[MACE-MPA-0 (machine-learned potential)] PbSi2Ge3 (P3m1), +0.75% biaxial strain in the (0001) plane: energy relative to the unstrained cell = 0.863 meV/atom, mean in-plane stress, positive in tension = 0.745 GPa
[PET-MAD-S 1.6 (machine-learned potential)] MgV2O6 (C2/m), +1.6% uniaxial strain along [100], other dimensions held: energy relative to the unstrained cell = 0.811 meV/atom, uniaxial stress, positive in tension = 1.163 GPa
[LDA] BaSrTi2O6 (P4/mmm), +1.5% biaxial strain in the (001) plane, other dimensions held: energy relative to the unstrained cell = 7.096 meV/atom, mean in-plane stress, positive in tension = 6.524 GPa
[PBE] MnTe (P63/mmc), -1.2% biaxial strain in the (0001) plane (remark: doubtful: it relaxed to a cell whose proportions differ from the given one's by over 8%): energy relative to the unstrained cell = 1.359 meV/atom, mean in-plane stress, positive in tension = -0.732 GPa
[PET-OMat-S (machine-learned potential)] Co6Pd (P-3m1), +1.5% biaxial strain in the (0001) plane, other dimensions held: energy relative to the unstrained cell = 6.877 meV/atom, mean in-plane stress, positive in tension = 6.162 GPa
[Stillinger-Weber (force field)] WMoS4, two-dimensional crystal, uniaxial strain of -1.5% parallel to the shortest primitive vector: energy relative to the unstrained cell = 2.222 meV/atom, uniaxial stress, positive in tension = -1.698 N/m
[MACE-MPA-0+D3(BJ) (machine-learned potential)] TlInP2 (R3m), -2% biaxial strain parallel to (11-20): energy relative to the unstrained cell = 6.337 meV/atom, mean in-plane stress, positive in tension = -1.885 GPa
[PBEsol] Ge2Si3C5 (P3m1), -1.5% biaxial strain parallel to (0001): energy relative to the unstrained cell = 9.031 meV/atom, mean in-plane stress, positive in tension = -8.778 GPa
[PBE] RuPdGe2 (P21), -1.2% biaxial strain parallel to (001): energy relative to the unstrained cell = 2.142 meV/atom, mean in-plane stress, positive in tension = -1.894 GPa
[PET-OMat-S (machine-learned potential)] Cu7Ni (Fm-3m), -2.4% biaxial strain in the (001) plane: energy relative to the unstrained cell = 6.936 meV/atom, mean in-plane stress, positive in tension = -4.207 GPa
[PBE] YLuSi2O7 (C2), +1.6% biaxial strain parallel to (001): energy relative to the unstrained cell = 4.003 meV/atom, mean in-plane stress, positive in tension = 3.200 GPa
[LDA] InAl2N3 (P3m1), -4.5% equibiaxial strain in (0001), other strain components zero: energy relative to the unstrained cell = 69.52 meV/atom, mean in-plane stress, positive in tension = -23.02 GPa
[PBE] Ru3RhCo2Al6 (Cm), -1.2% biaxial strain parallel to (001): energy relative to the unstrained cell = 4.855 meV/atom, mean in-plane stress, positive in tension = -5.086 GPa
[rigid-ion Morse (force field)] Mg3ZnO4 (Cmmm), -2% biaxial strain in the (001) plane: energy relative to the unstrained cell = 8.553 meV/atom, mean in-plane stress, positive in tension = -7.479 GPa
[PBE] Zn4InGaO7 (P63/mmc), -2.4% biaxial strain parallel to (0001): energy relative to the unstrained cell = 11.48 meV/atom, mean in-plane stress, positive in tension = -6.525 GPa
[rev-vdW-DF2] GeBiSbTe4 (R3m), +2% biaxial strain in the (0001) plane: energy relative to the unstrained cell = 5.095 meV/atom, mean in-plane stress, positive in tension = 1.271 GPa
[PET-OMat-S (machine-learned potential)] WMoO6 (Amm2), +3% uniaxial strain along [010]: energy relative to the unstrained cell = 5.553 meV/atom, uniaxial stress, positive in tension = 3.968 GPa
[SevenNet-l3i5+D3(BJ) (machine-learned potential)] In6WO12 (R-3), +1% axial strain in the [1-100] direction: energy relative to the unstrained cell = 0.544 meV/atom, uniaxial stress, positive in tension = 1.382 GPa
[MACE-MPA-0 (machine-learned potential)] La4Zr3O12 (R-3), strained +4.5% in shear between [11-20] and [0001]: energy relative to the unstrained cell = 6.298 meV/atom, shear stress = 3.160 GPa
[EAM (force field)] NiCu2Al (Cmmm), -3% biaxial strain parallel to (010) (remark: doubtful: it relaxed to a cell whose proportions differ from the given one's by over 8%): energy relative to the unstrained cell = 5.982 meV/atom, mean in-plane stress, positive in tension = -2.922 GPa
[PBEsol] Mg3CdO4 (Pm-3m), +2% biaxial strain parallel to (110): energy relative to the unstrained cell = 7.658 meV/atom, mean in-plane stress, positive in tension = 5.897 GPa
[MACE-MPA-0+D3(BJ) (machine-learned potential)] Sr2HfTiO6 (I4/m), +1.5% biaxial strain parallel to (001): energy relative to the unstrained cell = 5.383 meV/atom, mean in-plane stress, positive in tension = 4.359 GPa
[PET-OMAD-S (machine-learned potential)] GeSi5N8 (Pm), -1% uniaxial strain along [010]: energy relative to the unstrained cell = 1.498 meV/atom, uniaxial stress, positive in tension = -4.453 GPa
[MACE-MPA-0 (machine-learned potential)] HfTa2C3 (I4/mmm), -0.8% uniaxial strain along [100]: energy relative to the unstrained cell = 1.288 meV/atom, uniaxial stress, positive in tension = -4.452 GPa